We ran transition-state theory on r2SCAN+rVV10 on the reaction Ru(EtCp)(NC4H4) → Ru(EtCp)* + NC4H4* (Ru(EtCp)(NC4H4) = (ethylcyclopentadienyl)(pyrrolyl)ruthenium) at a full inhibitor layer of aniline (bound by aniline → C6H6N* + ½ H2; 1.9 per nm²), less one molecule per cell, on bare Ru(0001) surface (1.57 nm² slab cell, gas phase at 10 Pa) (remark: not checked against measurements; the product can fall back, so it assumes a further step that takes 1 s; with estimated vibrations) and found that its log10 of the net rate per site in s⁻¹, ignoring competing reactions (150 °C) is -7.6, its log10 of the net rate per site in s⁻¹, ignoring competing reactions (250 °C) is -6.0 and its log10 of the net rate per site in s⁻¹, ignoring competing reactions (350 °C) is -4.9.
We ran transition-state theory on rev-vdW-DF2//r2SCAN+rVV10 on the reaction N-H* + RuCpEt(CO)2 → N-RuEt(CO)2* + CpH (RuCpEt(CO)2 = dicarbonyl(cyclopentadienyl)(ethyl)ruthenium) at a full inhibitor layer of acetic acid (bound by AcOH + NH2* → C2H3O2* + NH3; 4.3 per nm²), less one molecule per cell, on amorphous Si3N4 with 4.3 NH2 and 4.3 NH per nm² (1.16 nm² cell, gas at 10 Pa) (remark: not checked against measurements; its edge-sharing tetrahedra may be unusually reactive; one patch of a glass that a learned potential made; the slab has a lower form; with estimated vibrations) and found that its log10 of the net rate per site in s⁻¹, ignoring competing reactions (150 °C) is -22.2, its log10 of the net rate per site in s⁻¹, ignoring competing reactions (250 °C) is -18.3 and its log10 of the net rate per site in s⁻¹, ignoring competing reactions (350 °C) is -15.6.
We ran transition-state theory on HSE06-D3(BJ)//r2SCAN+rVV10 on the reaction N-H* + Ru(EtCp)2 → N-Ru(EtCp)* + EtCpH (Ru(EtCp)2 = bis(ethylcyclopentadienyl)ruthenium) on AlN(0001), with NH2 on three in four of the top Al atoms and NH3 on the rest (1.00 nm² cell, gas at 10 Pa) (remark: r2SCAN+rVV10 missed its lab check on sticking probabilities; a lower path may exist; crowded by its periodic images; the polar slab has an unscreened field) and found that its log10 of the net rate per site in s⁻¹, ignoring competing reactions (150 °C) is -33.9, its log10 of the net rate per site in s⁻¹, ignoring competing reactions (250 °C) is -27.6, its log10 of the net rate per site in s⁻¹, ignoring competing reactions (350 °C) is -23.2 and its log10 of the net rate per site in s⁻¹, ignoring competing reactions (450 °C) is -20.0.
We ran transition-state theory on rev-vdW-DF2//r2SCAN+rVV10 on the reaction MoCl5 → MoCl4* + Cl* at a full inhibitor layer of trimethoxy(propyl)silane (bound by Si(nPr)(OMe)3 → SiC5H13O2* + CH2O* + ½ H2; 2.0 per nm²) on bare Mo(110) (1.54 nm² cell, gas at 10 Pa) (remark: not checked against measurements; an upper limit; the adsorbed precursor is ionized, so this holds only at about one per cell; the inhibitors move aside, over an unknown barrier; with estimated vibrations) and found that its log10 of the net rate per site in s⁻¹, ignoring competing reactions (250 °C) is 4.1, its log10 of the net rate per site in s⁻¹, ignoring competing reactions (400 °C) is 4.1 and its log10 of the net rate per site in s⁻¹, ignoring competing reactions (550 °C) is 4.0.
When the reaction MoO2Cl2 → MoO2Cl* + Cl* on HfO2(-111) (monoclinic, hydroxylated, terminal OH 2.3/nm², bridging OH 2.3/nm²) (1.31 nm² slab cell, gas phase at 10 Pa) is calculated with transition-state theory on optB88-vdW//r2SCAN+rVV10 (remark: r2SCAN+rVV10 missed its lab check on sticking probabilities; no saddle was found; other bonds change too; the product can fall back, so it assumes a further step that takes 1 s), the log10 of the net rate per site in s⁻¹, ignoring competing reactions (150 °C) is 0.2, the log10 of the net rate per site in s⁻¹, ignoring competing reactions (250 °C) is 0.3, the log10 of the net rate per site in s⁻¹, ignoring competing reactions (350 °C) is 0.5 and the log10 of the net rate per site in s⁻¹, ignoring competing reactions (450 °C) is -0.2.
When the reaction O-H* + MoOCl4 → O-MoOCl3* + HCl at a full inhibitor layer of bis(dimethylamino)dimethylsilane (bound by SiMe2(NMe2)2 + H* → SiC4H12N* + C2H7N; 1.8 per nm²) on amorphous Al2O3 film surface with an areal OH density of 7.2/nm² (1.11 nm² slab cell, gas phase at 10 Pa) is calculated with transition-state theory on optB88-vdW//r2SCAN+rVV10 (remark: not checked against measurements; from a constrained structure, not a true saddle; one patch of a glass that a learned potential made; the products lie above the transition state; the slab has a lower form; with estimated vibrations), the log10 of the net rate per site in s⁻¹, ignoring competing reactions (250 °C) is 4.2, the log10 of the net rate per site in s⁻¹, ignoring competing reactions (400 °C) is 4.0 and the log10 of the net rate per site in s⁻¹, ignoring competing reactions (550 °C) is 3.8.
When the reaction Ru(dmbd)(CO)3 → Ru(dmbd)(CO)2* + CO* (Ru(dmbd)(CO)3 = tricarbonyl(2,3-dimethylbutadiene)ruthenium) on bare Co(0001) surface (0.84 nm² slab cell, gas phase at 10 Pa) is calculated with transition-state theory on rev-vdW-DF2//r2SCAN+rVV10 (remark: this method missed its lab check on sticking probabilities), the log10 of the net rate per site in s⁻¹, ignoring competing reactions (150 °C) is 4.2, the log10 of the net rate per site in s⁻¹, ignoring competing reactions (250 °C) is 4.1, the log10 of the net rate per site in s⁻¹, ignoring competing reactions (350 °C) is 4.1 and the log10 of the net rate per site in s⁻¹, ignoring competing reactions (450 °C) is 4.0.
We ran transition-state theory on r2SCAN+rVV10 on the reaction O-[C6H11]* + MoCl5 → O-MoCl4* + [C6H11]Cl at a full inhibitor layer of 3-hexyne (bound by hexyne + H* → C6H11*; 2.7 per nm²), less one molecule per cell, on amorphous TiO2 with 4.1 OH per nm² (1.46 nm² cell, gas at 10 Pa) (remark: not checked against measurements; an unconfirmed saddle; one patch of a glass that a learned potential made; the separated products may be too high; with estimated vibrations) and found that its log10 of the net rate per site in s⁻¹, ignoring competing reactions (250 °C) is -3.5, its log10 of the net rate per site in s⁻¹, ignoring competing reactions (400 °C) is -2.3 and its log10 of the net rate per site in s⁻¹, ignoring competing reactions (550 °C) is -2.1.
We ran transition-state theory on rev-vdW-DF2//r2SCAN+rVV10 on the reaction Hf(NEtMe)4 → C12H31HfN4* + H* (by C-H scission, on the surface's metal atoms; Hf(NEtMe)4 = tetrakis(ethylmethylamido)hafnium) on clean TiN(100) (1.16 nm² slab cell, gas phase at 10 Pa) (remark: this method missed its lab check on sticking probabilities; assumes that the H is carried off; crowded by its periodic images) and found that its log10 of the net rate per site in s⁻¹, ignoring competing reactions (150 °C) is 0.8, its log10 of the net rate per site in s⁻¹, ignoring competing reactions (250 °C) is 3.0, its log10 of the net rate per site in s⁻¹, ignoring competing reactions (350 °C) is 2.0 and its log10 of the net rate per site in s⁻¹, ignoring competing reactions (450 °C) is 0.7.
When the reaction C-H* + RuO4 → C-(RuO4·H)* at a full inhibitor layer of butyl(dimethylamino)dimethylsilane (bound by SiMe2(nBu)(NMe2) + H* → SiC6H15* + C2H7N; 0.7 per nm²) on methylated amorphous SiO2 with 2.8 Si-CH3/nm² and 1.4 OH/nm² (model of SiOCH) (1.45 nm² slab cell, gas phase at 10 Pa) is calculated with transition-state theory on HSE06-D3(BJ)//r2SCAN+rVV10 (remark: not checked against measurements; one patch of a glass that a learned potential made; the product can fall back, so it assumes a further step that takes 1 s; the slab may have a lower form; with estimated vibrations), the log10 of the net rate per site in s⁻¹, ignoring competing reactions (150 °C) is -8.6, the log10 of the net rate per site in s⁻¹, ignoring competing reactions (250 °C) is -6.9 and the log10 of the net rate per site in s⁻¹, ignoring competing reactions (350 °C) is -5.7.
When the reaction Hf(NEtMe)4 → Hf(NEtMe)3* + NEtMe* (Hf(NEtMe)4 = tetrakis(ethylmethylamido)hafnium) at a full inhibitor layer of pyridine (bound by pyridine → C5H4N* + ½ H2; 4.7 per nm²) on bare W(110) surface (1.48 nm² slab cell, gas phase at 10 Pa) is calculated with transition-state theory on rev-vdW-DF2//r2SCAN+rVV10 (remark: not checked against measurements; from a constrained structure, not a true saddle; the final products' energy is unknown; the inhibitors move aside, over an unknown barrier; with estimated vibrations), the log10 of the net rate per site in s⁻¹, ignoring competing reactions (150 °C) is -65.6, the log10 of the net rate per site in s⁻¹, ignoring competing reactions (250 °C) is -54.4 and the log10 of the net rate per site in s⁻¹, ignoring competing reactions (350 °C) is -46.8.
We ran transition-state theory on HSE06-D3(BJ)//r2SCAN+rVV10 on the reaction C6H11* + H2O → C6H12O + H* at a full inhibitor layer of 3-hexyne (bound by hexyne + H* → C6H11*; 3.0 per nm²) on hydroxylated (-111) surface of monoclinic ZrO2, with 4.5 bridging OH groups per nm² (1.33 nm² slab cell, gas phase at 10 Pa) (remark: r2SCAN+rVV10 missed its lab check on layers' densities and losses; a higher saddle may lie on the way; with estimated vibrations) and found that its log10 of the net rate per site in s⁻¹, ignoring competing reactions (150 °C) is -20.2, its log10 of the net rate per site in s⁻¹, ignoring competing reactions (250 °C) is -15.5, its log10 of the net rate per site in s⁻¹, ignoring competing reactions (350 °C) is -12.9 and its log10 of the net rate per site in s⁻¹, ignoring competing reactions (450 °C) is -11.0.
When the reaction AcOH → C2H3O2* + H* (by C-H scission; AcOH = acetic acid) on bare Cu(111) (0.88 nm² cell, gas at 10 Pa) is calculated with transition-state theory on rev-vdW-DF2//r2SCAN+rVV10 (remark: this method missed its lab check on sticking probabilities; assumes that the H is carried off; with estimated vibrations), the log10 of the net rate per site in s⁻¹, ignoring competing reactions (150 °C) is -8.2, the log10 of the net rate per site in s⁻¹, ignoring competing reactions (250 °C) is -6.5, the log10 of the net rate per site in s⁻¹, ignoring competing reactions (350 °C) is -5.2 and the log10 of the net rate per site in s⁻¹, ignoring competing reactions (450 °C) is -4.3.
We ran transition-state theory on optB88-vdW//r2SCAN+rVV10 on the reaction O-[C4H12NSi]* + MoCl5 → O-MoCl4* + [C4H12NSi]Cl at a full inhibitor layer of bis(dimethylamino)dimethylsilane (bound by SiMe2(NMe2)2 + H* → SiC4H12N* + C2H7N; 3.1 per nm²), less one molecule per cell, on amorphous Ta2O5 with 4.7 OH per nm² (1.27 nm² cell, gas at 10 Pa) (remark: not checked against measurements; an unconfirmed saddle; one patch of a glass that a learned potential made; other bonds change too; the adsorbed precursor is ionized, so this holds only at about one per cell; the slab has a lower form; with estimated vibrations) and found that its log10 of the net rate per site in s⁻¹, ignoring competing reactions (250 °C) is -7.0, its log10 of the net rate per site in s⁻¹, ignoring competing reactions (400 °C) is -5.7 and its log10 of the net rate per site in s⁻¹, ignoring competing reactions (550 °C) is -4.9.
We ran transition-state theory on rev-vdW-DF2//r2SCAN+rVV10 on the reaction Hf(NMe2)4 → C8H23HfN4* + H* (by C-H scission; Hf(NMe2)4 = tetrakis(dimethylamido)hafnium) at a full inhibitor layer of ethanol (bound by EtOH → C2H5O* + ½ H2; 4.2 per nm²), less one molecule per cell, on bare Pt(111) (1.67 nm² cell, gas at 10 Pa) (remark: not checked against measurements; assumes that the H is carried off; from a constrained structure, not a true saddle; with estimated vibrations) and found that its log10 of the net rate per site in s⁻¹, ignoring competing reactions (150 °C) is 4.1, its log10 of the net rate per site in s⁻¹, ignoring competing reactions (250 °C) is 4.1 and its log10 of the net rate per site in s⁻¹, ignoring competing reactions (350 °C) is 4.0.
We ran transition-state theory on optB88-vdW//r2SCAN+rVV10 on the reaction MoCl4* + H2 → MoHCl3* + HCl on Si(100)-(2×1), with one H on each dimer atom, carrying the product of Si-H* + MoCl5 → Si-MoCl4* + HCl (1.18 nm² slab cell, gas phase at 10 Pa) (remark: not checked against measurements) and found that its log10 of the net rate per site in s⁻¹, ignoring competing reactions (150 °C) is -8.4, its log10 of the net rate per site in s⁻¹, ignoring competing reactions (250 °C) is -6.3, its log10 of the net rate per site in s⁻¹, ignoring competing reactions (350 °C) is -4.9 and its log10 of the net rate per site in s⁻¹, ignoring competing reactions (450 °C) is -3.9.